DFT results

Compound	Symmetry	Case	Theory	Calculated E<sub>gap</sub> [eV]
η-trimanganese dinitride	-	-2.4% uniaxial strain along [001]	optB86b-vdW	0.0
Ca1 Pb3 S5 Sn1	No. 44	-	HSE06	1.0